DFT-r2SCAN run on hexagonal La₄InGaN₂ (space group P6̄m2) finished: ΔEf = -0.91 eV/atom
DFT-PBEsol run on monoclinic Tl₂HfCl₄Br₂ (space group C2/m) finished: ΔEf = -1.47 eV/atom
SG4 run on orthorhombic Ca₃SnF₂ (space group Cmcm) (remark: doubtful: it includes the strain energy of another functional's geometry) finished: ΔEf = -2.24 eV/atom
DFT-HSE06 run on trigonal RaMgPH (space group P3m1) finished: ΔEf = -0.80 eV/atom
vdW-DF3-opt1 run on K2InH5 (space group P4/mmm) finished: ΔEf = -0.11 eV/atom
WC run on orthorhombic SrAuAl (space group Pnma) (remark: doubtful: it includes the strain energy of another functional's geometry) finished: ΔEf = -0.68 eV/atom
MACE-MPA-0 (machine-learned potential) run on monoclinic IrBiO₄ (space group C2/c) finished: ΔEf = -1.11 eV/atom
MACE-MPA-0 (machine-learned potential) run on orthorhombic AZTS (Ag₂ZnSnS₄) (space group Ama2) finished: ΔEf = -0.37 eV/atom
rev-vdW-DF2 run on Cr2Ga2S5 (space group P63/mmc) finished: ΔEf = -0.67 eV/atom
MACE-MPA-0 (machine-learned potential) run on LaPtGaSi (space group Cmcm) finished: ΔEf = -0.99 eV/atom
SevenNet-l3i5 (machine-learned potential) run on orthorhombic ZrMnNi₂ (space group Pmmm) (remark: not the ground state) finished: ΔEf = -0.26 eV/atom
BEEF-vdW run on tetragonal MnCu₄S₅ (space group I4̄) (remark: doubtful: it includes the strain energy of another functional's geometry) finished: ΔEf = -0.34 eV/atom
DFT-PBEsol run on orthorhombic Ba₃CaTe₂Se₂ (space group Imm2) finished: ΔEf = -1.85 eV/atom
DFT-PBEsol run on tetragonal TiMnPd₆ (space group P4/mmm) finished: ΔEf = -0.45 eV/atom
LAK run on Ba3SrSi2O8 (space group Amm2) (remark: doubtful: it includes the strain energy of another functional's geometry) finished: ΔEf = -2.89 eV/atom
DFT-r2SCAN run on Ga2TeS (space group P-3m1), P-3m1 order with 17% unlike pairs (remark: doubtful: it includes the strain energy of another functional's geometry) finished: ΔEf = -0.55 eV/atom